DFT results

* Ca2Ag8BiSb in P-4m2: hybrid DFT (HSE06) DOS within ~0.4 eV of EF 0.312 states/eV per atom
* Cs₂CaMn₂Te₄ in C2/m, ε_biax = +1.6% in the (010) plane: DFT (PBEsol) net magnetization 0.00 μB per atom
* Ni2Ti3Cu3Al2 in Pm: PBEsol+SOC DOS within ~0.2 eV of EF 0.943 states/eV per atom, maximum atom-resolved spin moment 0.390 μB, maximum on-site orbital magnetic moment (absolute value) 0.004 μB
* Gd₄PtHg₂Ga in Pmmm, -0.75% axial strain in the [010] direction: DFT (r2SCAN) net magnetization 3.69 μB per atom
* La8Pt2Se2TeS3 in C2/m, -2.25% biaxial strain in the (100) plane: PET-OMAD-S (machine-learned potential) atomic volume 26.0 Å^3/atom
* C₁₀H₅Cl₂NO₂ in P1̄, P = 2 GPa: HSE06+D3 (remark: doubtful) average electron effective mass 5.68 m0
* Pt₆CdAl in P4/mmm, at the lattice parameters of Pt₆InAl: PET-OMat-S (machine-learned potential) B0 188 GPa
* YZnSbO in P4/nmm: MACE-MPA-0 (machine-learned potential) E_f -1.72 eV/atom